Computed values

DFT (r2SCAN) predicts that rock salt Al0.83Sc0.17N with compensating vacancies on 4.17% of the cation sites and compensating vacancies on 4.17% of the N sites (stress-free, one quasi-random Al38Sc8N46 cell) (remark: the same calculation in r2SCAN+rVV10 missed its lab check) has an energy relative to the wurtzite-type (B4) structure of 152.4 meV per formula unit.

ωB97M(2)//PBE0-D3(BJ) gives the gas-phase reaction Zn(C2H5)F → ZnHF + C2H4 (remark: not checked against measurements) a molar enthalpy of reaction at 298 K of 108.7 kJ/mol.

transition-state theory with Eckart tunneling on r2SCAN-D4//ωB97X-D3(BJ) predicts that the protolytic elimination of CH₃CHCH₂ from Ir(CH₂CHCH₂)(CO)₃ + HCOOH to form Ir(HCOO)(CO)₃ in the gas phase (remark: the same calculation in ωB97M-V missed its lab check on rates) has a log₁₀ of the rate coefficient in cm³ molecule⁻¹ s⁻¹ at 100 °C in the high-pressure limit of -24.5, a log₁₀ of the rate coefficient in cm³ molecule⁻¹ s⁻¹ at 200 °C in the high-pressure limit of -22.4, a log₁₀ of the rate coefficient in cm³ molecule⁻¹ s⁻¹ at 300 °C in the high-pressure limit of -21.0 and a log₁₀ of the rate coefficient in cm³ molecule⁻¹ s⁻¹ at 400 °C in the high-pressure limit of -20.0.

transition-state theory on rev-vdW-DF2//r2SCAN+rVV10 predicts that MoF6 adsorbed on a full inhibitor layer of pyridine (bound by pyridine → C5H4N* + ½ H2; 4.7 per nm²) on bare W(110) (1.48 nm² cell) (remark: not checked against measurements; each molecule is taken to wait as the bound ion; the adsorbed precursor is ionized, so this holds only at about one per cell; with estimated vibrations) has an Arrhenius activation energy for molecular desorption (400 °C) of 1.62 eV, a log10 of the rate constant for non-dissociative desorption in s⁻¹ at 250 °C of -0.3, a log10 of the rate constant for non-dissociative desorption in s⁻¹ at 400 °C of 3.2 and a log10 of the rate constant for non-dissociative desorption in s⁻¹ at 550 °C of 5.4.